## B$_2$LaNRh$_2$(1 0 0) (I4/mmm, tetragonal), 5.8-Å-thick slab
PET-OMat-S (machine-learned potential) results
surface energy: 1.65 J/m^2

## SrScP (P4/nmm), (100) surface, 22.9 Å film
r2SCAN meta-GGA results
work function: 3.15 eV

## Rh$_7$W (Fm$\bar{3}$m, cubic)
BLYP results
N(E) within ~0.4 eV of E$_F$: 1.101 states/eV per atom

## IrIn (C2/m), (010) surface, 8.9 Å film
r²SCAN+SOC results
N(E) within ~0.2 eV of E$_F$: 0.705 states/eV per atom

## Pu2C3-type gadolinium sesquicarbide
DFT (PBEsol) results
unit cell dimension a: 8.223 Å
measured: a = 8.322 Å (body-centred cubic)

## CaMg2P2O8 (P-3), (10-11) surface, 3.8 Å film
DFT (PBEsol) results
VBM depth below vacuum: 7.19 eV

## AgBeNaSe$_4$Si (I$\bar{4}$, tetragonal)
DFT (PBEsol) results
low-frequency dielectric constant: 9.6

## Ga$_6$Ir$_4$Y (I$\bar{4}$2m, tetragonal)
HSE06 hybrid DFT results
N(E) within ~0.4 eV of E$_F$: 0.442 states/eV per atom